Simulation summary

formula	symmetry	system	method	remark	result
NaLaTi2O6 (sodium lanthanum titanate)	Amm2, orthorhombic	+5.4% shear, axes [010] and [001]	AM05	doubtful	hole mass (harmonic mean over directions) 1.338 m_e
ZrO2	Pca21	+2% biaxial strain in the (100) plane, other dimensions held	mBJ	-	hole mass (harmonic mean over directions) 2.132 m_e
Ge3TiO8	C2/m	-	LDA+U	-	hole mass (harmonic mean over directions) 1.413 m_e
Ba2 Nb1 O6 Sc1	P4/mmm, tetragonal	-	optB88-vdW	doubtful	hole mass (harmonic mean over directions) 1.681 m_e
cubic perovskite lead hafnate	-	at 3 GPa	DFT-PBEsol	-	hole mass (harmonic mean over directions) 0.447 m_e
Mg6 O7 Zn1	R-3m, rhombohedral	uniaxial strain ∥ [11-20]: +1%	DFT-r2SCAN	-	hole mass (harmonic mean over directions) 1.654 m_e; energy relative to the unstrained cell 0.883 meV/atom; uniaxial stress, positive in tension 2.998 GPa
Hf1 S3 Se1 Zr1	P3m1, trigonal	uniaxial strain ∥ [0001]: +2%	PBE+D3(BJ)	-	hole mass (harmonic mean over directions) 0.291 m_e; energy relative to the unstrained cell 0.985 meV/atom; uniaxial stress, positive in tension 0.757 GPa
Ba2 Hf1 O6 Zr1	Fm-3m, cubic	-	DFT-PBE	doubtful	hole mass (harmonic mean over directions) 1.218 m_e